Relaxed structures from a DFT study of interstitial Zn near the interface of amorphous HfO2 on amorphous In3GaZn2O8

They can include metastable forms and reference structures, such as a clean host or a free molecule. Learned potentials proposed many of the starting structures, and made any amorphous part.

A periodic cell (Ga10Hf40In30O160Zn21, charge +2), relaxed in r2SCAN:
261
Lattice="11 0 0 0 11 0 0 0 26.6804" pbc="T T T"
O 4.351 5.717 0.315
In 1.718 9.301 0.251
Zn 7.122 6.824 0.371
O 5.122 10.969 0.487
Ga 0.8 4.091 0.745
O 3.426 8.236 0.699
In 9.604 1.841 0.942
O 10.496 5.444 0.909
Zn 5.028 1.816 1.121
O 0.315 7.851 1.175
O 7.056 5.089 1.287
O 7.501 9.716 1.512
O 8.673 7.327 1.686
In 9.724 9.446 1.739
O 0.548 2.646 1.931
In 4.721 9.515 1.917
O 0.742 10.238 1.911
O 1.927 5.064 1.962
In 1.838 1 2.094
In 3.651 6.492 2.079
Zn 7.237 0.451 2.349
Zn 5.907 4.098 2.443
In 8.863 5.247 2.366
Ga 0.724 6.466 2.404
O 9.264 0.427 2.488
O 3.562 2.163 2.45
O 6.395 2.253 2.539
Zn 7.175 8.186 2.663
O 9.112 3.195 2.774
O 5.29 7.667 2.869
O 3.11 10.434 2.97
Zn 3.009 3.814 3.305
O 2.116 7.358 3.251
O 4.602 5.025 3.439
O 5.78 10.649 3.515
O 10.514 5.902 3.665
In 1.533 9.248 3.736
Zn 4.272 0.851 3.861
O 10.267 9.077 3.871
Zn 7.737 2.469 4.014
In 10.974 3.375 4.005
O 0.699 1.255 4.248
O 7.869 5.654 4.25
In 9.93 0.116 4.536
O 7.341 8.188 4.617
In 5.659 6.532 4.717
In 9.328 7.335 4.731
O 1.842 3.94 4.793
O 7.981 0.701 4.945
In 6.613 9.967 5.357
O 3.503 1.324 5.503
O 9.755 3.653 5.637
O 7.017 3.117 5.715
O 3.773 6.888 5.691
O 1.825 9.27 5.78
Ga 8.059 4.668 5.88
In 1.539 1.159 6.242
In 2.569 5.23 6.268
O 4.731 9.678 6.334
O 6.328 5.579 6.393
O 10.655 0.047 6.519
O 9.847 7.98 6.593
Ga 3.327 8.45 6.558
Ga 4.242 0.386 6.933
Zn 5.478 3.558 6.928
In 7.618 1.423 7
Zn 0.312 9.18 7.016
O 7.465 10.329 7.206
O 5.558 1.543 7.424
O 8.827 5.331 7.442
O 3.825 4.247 7.532
O 0.965 5.547 7.477
In 10.556 3.974 7.687
O 2.704 0.272 7.896
O 0.855 2.268 7.918
Ga 9.126 7.057 7.984
O 9.079 2.329 8.089
Zn 6.329 6.064 8.227
O 2.825 8.083 8.287
In 10.312 0.58 8.579
O 6.324 4.078 8.804
O 7.514 7.558 8.765
O 0.484 9.764 8.877
Zn 1.45 6.72 8.998
In 7.015 9.67 9.116
O 10.407 7.025 9.306
Zn 2.111 1.946 9.376
Zn 5.409 1.3 9.455
In 2.622 9.789 9.546
In 4.299 4.457 9.608
O 4.963 10.368 9.588
O 7.286 1.194 9.684
O 9.044 10.028 9.734
In 8.005 3.361 9.772
O 10.03 4.245 9.807
O 3.975 2.433 9.886
O 5.259 6.419 9.862
O 2.627 5.651 10.247
Ga 10.499 8.801 10.281
O 10.427 1.203 10.528
O 2.3 0.459 10.743
O 1.328 8.028 10.725
Ga 9.79 5.908 10.802
In 6.998 7.065 11.046
In 3.739 7.198 11.131
O 1.647 2.966 11.197
O 7.993 5.256 11.176
O 6.638 9.095 11.183
In 8.521 0.561 11.255
O 9.156 7.662 11.35
In 10.597 3.033 11.601
O 3.534 9.163 11.609
Ga 5.141 10.125 11.578
O 8.482 2.685 11.774
Zn 0.76 0.386 11.865
In 3.554 1.917 11.94
O 4.056 4.083 12.075
In 2.02 4.792 12.124
O 10.795 9.697 12.095
O 5.431 0.891 12.222
O 10.857 5.237 12.195
O 5.38 6.773 12.56
In 1.333 8.351 12.809
Zn 8.053 4.209 12.914
O 8.06 10.699 13.047
In 9.123 8.8 13.123
O 10.813 1.517 13.162
O 2.585 6.6 13.201
Ga 4.983 5.102 13.261
O 2.602 0.991 13.575
O 5.202 9.857 13.684
O 6.394 4.093 13.795
O 10.703 7.505 13.896
O 1.231 3.939 13.973
Zn 5.865 8.052 14.006
O 7.714 7.687 14.07
Hf 6.363 0.421 14.218
Zn 3.378 10.366 14.343
O 9.186 4.605 14.429
Hf 10.967 5.591 14.396
Zn 9.774 0.735 14.682
Hf 1.182 2.039 14.694
O 2.231 8.769 14.704
O 4.313 5.29 15
O 5.196 1.929 15.09
Hf 3.146 6.979 15.35
O 8.08 0.431 15.402
O 0.481 10.958 15.388
Zn 8.28 6.701 15.567
O 10.432 2.441 15.671
O 4.893 7.978 15.691
Hf 5.817 3.893 15.764
O 1.487 5.923 15.852
O 2.469 2.378 16.231
O 5.859 10.762 16.187
O 9.993 5.95 16.284
O 3.12 10.714 16.302
O 7.478 2.798 16.381
Hf 9.244 3.862 16.445
O 6.951 5.44 16.396
Hf 1.358 9.739 16.651
Hf 4.342 1.206 16.839
O 7.639 7.941 17.052
Hf 5.82 8.941 17.214
Hf 7.792 0.914 17.32
O 2.531 7.821 17.324
O 4.665 3.42 17.355
O 10.812 8.288 17.369
O 0.138 4.112 17.612
Hf 0.638 6.415 17.663
O 9.493 10.675 17.655
Hf 2.021 3.311 17.913
O 9.252 2.071 18.241
O 5.942 1.275 18.31
O 8.611 4.629 18.251
Hf 9.048 8.802 18.323
Hf 7.062 6.016 18.357
O 5.303 7.379 18.432
O 7.239 10.029 18.533
O 1.309 10.647 18.481
O 4.5 9.891 18.564
O 3.369 1.881 18.677
O 2.196 5.178 18.73
O 0.902 2.118 19.12
Hf 10.497 0.549 19.217
Hf 3.561 8.132 19.291
Hf 5.235 2.993 19.417
Hf 10.05 3.661 19.434
O 5.983 4.821 19.402
O 10.678 5.858 19.521
O 8.351 7.178 19.484
O 1.456 7.701 19.735
O 10.017 9.463 20.002
Hf 2.524 0.641 20.068
Hf 5.945 10.721 20.057
O 6.836 2.417 20.476
Hf 1.527 5.757 20.628
O 4.533 1.045 20.73
O 9.836 1.916 20.693
O 3.617 6.619 20.661
O 2.751 9.667 20.727
O 8.755 4.495 20.79
O 0.659 0.16 21.003
O 0.503 3.967 21.043
O 5.183 9.088 20.992
O 4.277 3.681 21.13
Hf 9.303 6.354 21.124
Hf 0.715 9.06 21.176
O 7.405 10.728 21.391
O 2.309 1.901 21.7
O 0.11 6.957 21.902
Hf 7.471 3.46 21.957
Hf 0.328 2.113 22.054
O 8.009 7.617 22.067
Hf 4.409 5.479 22.155
O 6.417 5.197 22.388
O 2.281 5.606 22.529
Hf 4.138 2.148 22.628
Hf 3.937 9.127 22.566
Hf 8.208 9.523 22.641
O 1.975 8.548 22.826
O 10.224 9.368 22.802
O 4.177 0.033 23.113
O 6.199 2.342 23.239
O 8.932 2.592 23.209
O 8.863 5.415 23.155
O 4.814 7.329 23.309
O 4.077 4.07 23.627
O 0.609 0.644 23.732
O 0.47 3.214 23.808
Hf 7.251 6.602 23.757
Hf 1.356 6.85 23.765
O 8.634 10.896 24.245
O 7.255 8.666 24.268
O 3.194 1.851 24.541
Hf 9.774 4.138 24.473
Hf 7.562 1.66 24.603
Hf 10.516 10.225 24.672
O 6.145 0.181 24.891
O 10.928 5.893 24.88
O 3.764 9.203 24.864
O 5.853 5.818 25.086
O 2.797 6.282 25.053
Hf 4.134 0.136 25.23
Hf 1.183 1.854 25.282
O 0.596 8.47 25.256
O 8.078 3.47 25.414
Hf 4.461 7.371 25.549
Hf 3.776 4.306 25.574
O 8.383 6.446 25.561
Hf 7.271 9.918 26.076
O 10.851 0.532 26.216
O 10.585 3.121 26.198
Zn 6.624 4.341 26.216
O 9.292 9.144 26.233
O 5.162 3.051 26.341
O 2.124 3.5 26.285
Hf 10.131 7.12 26.297
O 2.416 0.324 26.512
O 7.931 0.961 26.606
O 6.012 8.317 26.612

A periodic cell (Ga10Hf40In30O160Zn21, charge +2), relaxed in HSE06:
261
Lattice="11 0 0 0 11 0 0 0 26.6804" pbc="T T T"
O 4.344 5.769 0.311
In 1.712 9.305 0.254
Zn 7.134 6.837 0.354
O 5.111 10.991 0.501
Ga 0.797 4.098 0.747
O 3.433 8.278 0.696
In 9.617 1.844 0.942
O 10.502 5.46 0.906
Zn 5.038 1.835 1.141
O 0.31 7.871 1.171
O 7.081 5.107 1.282
O 7.506 9.738 1.514
O 8.67 7.348 1.676
In 9.724 9.466 1.738
O 0.575 2.64 1.927
O 1.93 5.093 1.94
In 4.711 9.545 1.927
O 0.741 10.253 1.904
In 1.865 1 2.027
In 3.655 6.528 2.073
Zn 7.237 0.457 2.381
Zn 5.924 4.126 2.433
In 8.879 5.268 2.369
Ga 0.727 6.485 2.395
O 9.269 0.444 2.484
O 3.56 2.167 2.464
O 6.422 2.28 2.539
Zn 7.171 8.204 2.659
O 9.149 3.221 2.772
O 5.282 7.699 2.872
O 3.093 10.448 2.961
O 2.118 7.394 3.218
Zn 3.007 3.845 3.274
O 4.608 5.057 3.413
O 5.761 10.665 3.531
O 10.505 5.964 3.649
In 1.524 9.266 3.724
Zn 4.231 0.855 3.884
O 10.259 9.105 3.864
Zn 7.764 2.49 4.012
In 10.99 3.352 4.017
O 7.881 5.673 4.243
O 0.675 1.27 4.288
In 9.927 0.126 4.539
O 7.335 8.207 4.613
In 5.639 6.546 4.713
In 9.32 7.362 4.716
O 1.84 4 4.756
O 7.983 0.702 4.935
In 6.6 9.972 5.358
O 3.472 1.299 5.535
O 9.768 3.679 5.626
O 7.034 3.13 5.714
O 3.755 6.891 5.688
O 1.813 9.279 5.761
Ga 8.067 4.685 5.868
In 1.523 1.105 6.267
In 2.559 5.229 6.268
O 4.723 9.678 6.33
O 6.335 5.601 6.369
O 10.636 0.029 6.526
Ga 3.311 8.459 6.547
O 9.852 7.947 6.583
Zn 5.493 3.565 6.934
Ga 4.24 0.376 6.958
In 7.613 1.429 6.983
Zn 0.298 9.171 7.012
O 7.442 10.347 7.199
O 5.559 1.547 7.408
O 8.821 5.315 7.444
O 3.844 4.286 7.52
O 0.974 5.509 7.493
In 10.551 3.955 7.679
O 2.704 0.245 7.916
O 0.849 2.247 7.913
Ga 9.133 7.034 7.979
O 9.081 2.309 8.066
Zn 6.331 6.059 8.214
O 2.789 8.097 8.267
In 10.294 0.574 8.583
O 7.52 7.553 8.747
O 6.328 4.085 8.807
O 0.455 9.761 8.879
Zn 1.451 6.709 9.005
In 7.024 9.651 9.102
O 10.402 7.016 9.307
Zn 5.423 1.318 9.449
Zn 2.108 1.932 9.379
In 4.294 4.462 9.591
In 2.586 9.769 9.558
O 5.019 10.386 9.561
O 7.297 1.261 9.704
O 9.023 10.042 9.738
In 8.011 3.366 9.764
O 10.019 4.234 9.796
O 3.975 2.447 9.882
O 5.255 6.41 9.858
O 2.64 5.657 10.26
Ga 10.483 8.799 10.283
O 10.418 1.196 10.527
O 2.3 0.447 10.745
O 1.309 8.042 10.729
Ga 9.786 5.9 10.798
In 6.99 7.049 11.021
O 1.642 2.965 11.19
O 7.995 5.263 11.17
In 3.757 7.179 11.155
O 6.632 9.065 11.165
In 8.511 0.584 11.251
O 9.15 7.66 11.338
O 3.563 9.149 11.535
Ga 5.154 10.124 11.539
In 10.602 3.026 11.587
O 8.504 2.701 11.771
Zn 0.748 0.381 11.863
In 3.552 1.914 11.925
O 4.041 4.073 12.09
In 2.02 4.782 12.119
O 10.784 9.688 12.103
O 5.418 0.882 12.204
O 10.86 5.224 12.18
O 5.392 6.752 12.558
In 1.298 8.317 12.807
Zn 8.044 4.205 12.913
O 8.042 10.698 13.018
In 9.105 8.8 13.097
O 10.825 1.526 13.164
O 2.594 6.601 13.177
Ga 4.969 5.093 13.268
O 2.615 1.008 13.566
O 5.195 9.863 13.671
O 6.384 4.09 13.794
O 10.681 7.485 13.875
O 1.238 3.946 13.962
Zn 5.864 8.057 13.986
O 7.719 7.737 14.1
Hf 6.363 0.416 14.202
Zn 3.37 10.369 14.333
O 9.178 4.61 14.432
Hf 10.96 5.576 14.385
Zn 9.792 0.758 14.705
Hf 1.197 2.042 14.686
O 2.22 8.769 14.676
O 4.316 5.299 15.006
O 5.21 1.927 15.092
Hf 3.139 6.991 15.348
O 8.081 0.452 15.382
O 0.499 10.976 15.402
Zn 8.282 6.71 15.568
O 10.451 2.468 15.665
O 4.889 7.983 15.678
Hf 5.825 3.896 15.763
O 1.482 5.928 15.833
O 2.475 2.384 16.233
O 5.875 10.77 16.188
O 10.001 5.949 16.275
O 3.129 10.718 16.294
O 7.482 2.803 16.388
Hf 9.245 3.868 16.45
O 6.961 5.438 16.398
Hf 1.374 9.744 16.658
Hf 4.348 1.216 16.836
O 7.638 7.936 17.067
Hf 5.816 8.94 17.201
Hf 7.785 0.916 17.306
O 4.683 3.403 17.349
O 2.514 7.828 17.299
O 10.807 8.294 17.376
O 0.136 4.121 17.618
Hf 0.639 6.421 17.645
O 9.474 10.682 17.661
Hf 2.013 3.315 17.908
O 9.257 2.079 18.231
O 5.944 1.271 18.32
O 8.621 4.643 18.251
Hf 9.045 8.809 18.329
Hf 7.068 6.023 18.355
O 5.306 7.389 18.429
O 4.498 9.893 18.544
O 7.228 10.026 18.527
O 1.302 10.663 18.478
O 3.371 1.899 18.678
O 2.188 5.182 18.719
O 0.906 2.127 19.123
Hf 10.493 0.563 19.21
Hf 3.596 8.142 19.336
Hf 5.242 2.996 19.42
Hf 10.049 3.672 19.433
O 5.982 4.821 19.377
O 10.687 5.879 19.521
O 8.354 7.186 19.492
O 1.488 7.718 19.752
O 10.021 9.481 20
Hf 5.915 10.706 20.032
Hf 2.511 0.665 20.066
O 6.834 2.438 20.489
Hf 1.532 5.772 20.619
O 4.526 1.043 20.725
O 9.839 1.93 20.685
O 3.622 6.592 20.659
O 2.735 9.7 20.739
O 8.755 4.508 20.788
O 5.115 9.05 20.938
O 0.651 0.183 20.997
O 0.5 3.98 21.036
O 4.301 3.684 21.148
Hf 9.311 6.362 21.12
Hf 0.716 9.079 21.173
O 7.345 10.683 21.394
O 2.313 1.915 21.704
O 0.117 6.972 21.897
Hf 0.33 2.129 22.044
Hf 7.467 3.484 21.962
O 8.026 7.624 22.076
Hf 4.401 5.481 22.177
O 6.413 5.219 22.395
O 2.275 5.617 22.527
Hf 4.147 2.149 22.63
Hf 3.926 9.142 22.57
Hf 8.213 9.528 22.643
O 1.978 8.56 22.825
O 10.232 9.383 22.802
O 4.203 0.039 23.116
O 6.206 2.356 23.247
O 8.928 2.609 23.209
O 8.858 5.417 23.151
O 4.812 7.352 23.307
O 4.072 4.07 23.643
O 0.603 0.662 23.726
O 0.459 3.222 23.807
Hf 7.256 6.615 23.755
Hf 1.355 6.862 23.758
O 8.639 10.905 24.236
O 7.267 8.68 24.264
O 3.191 1.838 24.54
Hf 9.771 4.154 24.475
Hf 7.573 1.67 24.598
Hf 10.521 10.242 24.669
O 6.151 0.2 24.911
O 10.929 5.911 24.877
O 3.761 9.221 24.855
O 2.806 6.305 25.042
O 5.856 5.843 25.091
Hf 4.141 0.143 25.237
Hf 1.184 1.874 25.268
O 0.599 8.488 25.26
O 8.074 3.482 25.403
O 8.395 6.458 25.549
Hf 4.468 7.401 25.55
Hf 3.767 4.348 25.584
Hf 7.287 9.935 26.078
O 10.863 0.55 26.205
O 10.58 3.132 26.204
Zn 6.627 4.351 26.216
O 9.302 9.163 26.236
O 2.116 3.521 26.272
Hf 10.133 7.135 26.3
O 5.136 3.107 26.387
O 2.417 0.327 26.523
O 7.957 0.974 26.592
O 6.025 8.338 26.602

A periodic cell (Ga10Hf40In30O160Zn21, charge +1, net moment 1 μB), relaxed in HSE06:
261
Lattice="11 0 0 0 11 0 0 0 26.6804" pbc="T T T"
O 4.338 5.753 0.285
Zn 7.148 6.838 0.345
In 1.704 9.325 0.274
O 4.987 0.016 0.497
Ga 0.8 4.089 0.739
O 3.435 8.283 0.668
In 9.614 1.846 0.939
O 10.508 5.467 0.898
Zn 4.924 1.844 1.145
O 0.306 7.883 1.171
O 7.069 5.109 1.263
O 7.499 9.741 1.474
O 8.662 7.35 1.675
In 9.726 9.466 1.744
O 1.939 5.09 1.917
In 4.659 9.573 1.946
O 0.749 10.277 1.918
O 0.512 2.682 1.953
In 3.664 6.532 2.046
Zn 7.218 0.473 2.312
In 1.721 1.048 2.41
Zn 5.911 4.122 2.41
In 8.855 5.274 2.358
Ga 0.722 6.47 2.373
O 9.258 0.442 2.486
O 3.492 2.173 2.505
O 6.344 2.262 2.544
Zn 7.155 8.231 2.651
O 9.087 3.23 2.784
O 5.267 7.719 2.849
O 3.071 10.448 3.056
O 2.118 7.365 3.206
Zn 2.998 3.887 3.294
O 4.608 5.071 3.402
O 5.772 10.667 3.514
O 10.518 5.909 3.643
In 1.519 9.21 3.772
Zn 4.289 0.888 3.891
O 10.266 9.093 3.873
Zn 7.707 2.481 4.006
In 10.932 3.485 4.032
O 0.637 1.333 4.311
O 7.885 5.679 4.255
In 9.902 0.121 4.551
O 7.319 8.206 4.61
In 5.636 6.56 4.707
In 9.311 7.354 4.717
O 1.824 4.014 4.779
O 7.966 0.715 4.953
In 6.601 9.974 5.362
O 3.459 1.317 5.526
O 7.017 3.139 5.723
O 9.752 3.72 5.678
O 3.759 6.896 5.708
O 1.812 9.237 5.809
Ga 8.048 4.697 5.888
In 1.515 1.158 6.288
In 2.552 5.245 6.281
O 4.722 9.691 6.35
O 6.316 5.602 6.375
O 10.648 0.05 6.533
O 9.836 7.954 6.593
Ga 3.327 8.455 6.585
Ga 4.229 0.392 6.944
Zn 5.476 3.579 6.93
In 7.603 1.442 6.984
Zn 0.283 9.179 7.021
O 7.441 10.358 7.216
O 5.545 1.558 7.421
O 3.822 4.276 7.534
O 8.78 5.324 7.492
O 0.968 5.532 7.514
In 10.538 3.981 7.705
O 2.702 0.279 7.925
O 0.836 2.273 7.942
Ga 9.119 7.05 7.991
O 9.065 2.317 8.091
Zn 6.34 6.063 8.218
O 2.834 8.097 8.322
In 10.285 0.581 8.589
O 6.316 4.087 8.821
O 7.509 7.57 8.77
O 0.461 9.768 8.893
Zn 1.451 6.726 9.018
In 7.015 9.672 9.114
O 10.392 7.027 9.319
Zn 5.408 1.322 9.445
Zn 2.106 1.949 9.392
In 4.292 4.469 9.592
In 2.598 9.796 9.558
O 4.993 10.392 9.589
O 7.28 1.252 9.727
In 8.002 3.368 9.772
O 10.016 4.242 9.818
O 9.024 10.046 9.754
O 3.971 2.457 9.903
O 5.255 6.415 9.862
O 2.64 5.66 10.274
Ga 10.486 8.806 10.291
O 10.415 1.203 10.536
O 1.304 8.035 10.743
O 2.301 0.458 10.76
Ga 9.784 5.911 10.809
In 6.99 7.062 11.018
In 3.755 7.198 11.133
O 1.638 2.972 11.207
O 7.992 5.273 11.182
O 6.624 9.077 11.177
In 8.51 0.587 11.26
O 9.148 7.668 11.353
In 10.598 3.034 11.593
O 3.547 9.156 11.572
Ga 5.144 10.132 11.556
O 8.499 2.706 11.781
Zn 0.745 0.387 11.865
In 3.554 1.923 11.939
O 4.037 4.074 12.111
In 2.021 4.791 12.128
O 10.79 9.694 12.114
O 5.418 0.889 12.228
O 10.861 5.236 12.193
O 5.383 6.76 12.557
In 1.308 8.326 12.812
Zn 8.046 4.217 12.917
O 8.049 10.702 13.03
In 9.111 8.805 13.108
O 10.825 1.531 13.168
O 2.585 6.601 13.201
Ga 4.97 5.103 13.273
O 2.616 1.011 13.576
O 5.199 9.864 13.678
O 6.387 4.102 13.799
O 10.688 7.498 13.89
O 1.238 3.95 13.973
Zn 5.866 8.058 13.982
O 7.721 7.742 14.107
Hf 6.367 0.418 14.206
Zn 3.374 10.371 14.333
O 9.184 4.619 14.436
Hf 10.969 5.588 14.392
Zn 9.793 0.756 14.703
Hf 1.196 2.046 14.688
O 2.224 8.774 14.686
O 4.322 5.301 15.015
O 5.218 1.931 15.095
Hf 3.144 6.991 15.348
O 8.086 0.452 15.389
O 0.5 10.975 15.4
Zn 8.291 6.708 15.566
O 10.449 2.463 15.668
O 4.895 7.982 15.676
Hf 5.831 3.897 15.766
O 1.49 5.93 15.841
O 2.48 2.385 16.229
O 5.876 10.767 16.182
O 10.009 5.953 16.28
O 3.132 10.721 16.293
O 7.49 2.806 16.388
Hf 9.254 3.871 16.45
O 6.97 5.439 16.397
Hf 1.378 9.744 16.653
Hf 4.354 1.212 16.836
O 7.65 7.936 17.064
Hf 5.828 8.939 17.196
Hf 7.797 0.918 17.31
O 4.682 3.405 17.348
O 2.526 7.831 17.3
O 10.817 8.296 17.373
O 0.149 4.118 17.611
Hf 0.651 6.423 17.653
O 9.488 10.682 17.659
Hf 2.027 3.315 17.906
O 9.266 2.077 18.232
O 8.632 4.641 18.248
O 5.955 1.271 18.311
Hf 9.055 8.808 18.327
Hf 7.081 6.022 18.354
O 5.319 7.388 18.422
O 4.512 9.894 18.533
O 7.241 10.027 18.519
O 1.312 10.661 18.473
O 3.379 1.891 18.67
O 2.202 5.183 18.712
O 0.916 2.124 19.114
Hf 10.507 0.56 19.21
Hf 3.601 8.142 19.323
Hf 5.253 2.993 19.417
Hf 10.068 3.666 19.43
O 5.99 4.82 19.368
O 10.698 5.87 19.514
O 8.373 7.181 19.484
O 1.491 7.71 19.735
O 10.028 9.479 19.997
Hf 5.929 10.703 20.029
Hf 2.526 0.66 20.064
O 6.848 2.434 20.481
Hf 1.546 5.766 20.617
O 3.631 6.597 20.645
O 4.542 1.044 20.708
O 9.855 1.924 20.682
O 2.75 9.69 20.719
O 8.767 4.495 20.776
O 5.138 9.047 20.923
O 0.668 0.173 20.989
O 0.514 3.977 21.027
O 4.301 3.68 21.126
Hf 9.326 6.346 21.119
Hf 0.732 9.072 21.167
O 7.368 10.679 21.38
O 2.324 1.91 21.694
O 0.132 6.963 21.887
Hf 7.493 3.467 21.964
Hf 0.343 2.12 22.053
O 8.045 7.612 22.056
Hf 4.423 5.481 22.161
O 6.435 5.196 22.375
O 2.294 5.614 22.514
Hf 4.163 2.154 22.621
Hf 3.949 9.121 22.561
Hf 8.243 9.517 22.623
O 1.996 8.548 22.806
O 10.257 9.374 22.788
O 4.199 0.036 23.078
O 8.875 5.401 23.137
O 6.222 2.338 23.236
O 8.952 2.588 23.204
O 4.856 7.319 23.268
O 4.101 4.076 23.621
O 0.599 0.664 23.707
Hf 7.269 6.601 23.742
O 0.482 3.217 23.798
Hf 1.365 6.856 23.756
O 7.296 8.664 24.232
O 8.656 10.886 24.224
O 3.233 1.87 24.523
Hf 9.794 4.135 24.471
Hf 7.585 1.649 24.599
Hf 10.545 10.232 24.667
O 3.84 9.181 24.778
O 6.17 0.177 24.912
O 10.943 5.894 24.865
O 2.82 6.29 25.014
O 5.877 5.832 25.076
Hf 4.132 0.121 25.193
O 0.606 8.462 25.242
Hf 1.204 1.833 25.28
O 8.078 3.474 25.382
O 8.411 6.458 25.532
Hf 4.488 7.381 25.534
Hf 3.763 4.323 25.564
Hf 7.318 9.905 26.044
O 10.816 0.557 26.19
O 10.589 3.13 26.195
Zn 6.631 4.336 26.205
O 9.321 9.15 26.218
O 2.341 0.206 26.252
O 2.12 3.493 26.272
Hf 10.148 7.131 26.283
O 5.133 3.109 26.393
O 7.95 0.97 26.587
O 6.045 8.328 26.551
